1. 8H-silicon carbide, Al at the Si position (Al$_\text{Si}$), site 2b at 1/3 2/3 0.75: HSE06 (remark: further charges may be stable) PL band width W(300 K) for electron capture by the 0 state 0.43 eV
2. rhombohedral Ba$_{2}$Zr$_{7}$O$_{16}$ (space group R$\bar{3}$, #148), N at the O position (N$_\text{O}$), site 18f at 0.01 0.29 0.14: r²SCAN with HSE06 band edges (remark: further charges may be stable) PL band width W(300 K) for electron capture by the 0 state 0.70 eV
3. wolframite-type ScTaO4 (space group P2/c), N on O's site, site 4g at 0.28 0.39 0.06: r²SCAN with HSE06 band edges PL band width W(300 K) for electron capture by the 0 state 0.70 eV
4. tetragonal Li$_{8}$N$_{2}$Te (space group I4$_{1}$md, #109), N vacancy (V$_\text{N}$): r²SCAN with HSE06 band edges PL band width W(300 K) for electron capture by the +2 state 0.48 eV
5. orthorhombic HgZn$_{3}$Se$_{4}$ (space group Pmn2$_{1}$, #31), Se-on-Hg antisite defect (Se$_\text{Hg}$): r²SCAN+rVV10 with HSE06 band edges (remark: further charges may be stable) PL band width W(300 K) for hole capture by the -2 state 0.37 eV
6. wurtzite aluminum nitride (space group P6$_{3}$mc, #186), Au at the Al position (Au$_\text{Al}$): HSE06 PL band width W(300 K) for electron capture by the -1 state 0.56 eV
7. monoclinic Sr$_{3}$B$_{2}$S$_{6}$ (space group C2/c, #15), Si at the B position (Si$_\text{B}$): r²SCAN with HSE06 band edges PL band width W(300 K) for hole capture by the 0 state 0.59 eV
8. rock-salt CaSe (space group Fm-3m), Ca vacancy: r²SCAN+rVV10 with HSE06 band edges PL band width W(300 K) for electron capture by the -1 state 0.37 eV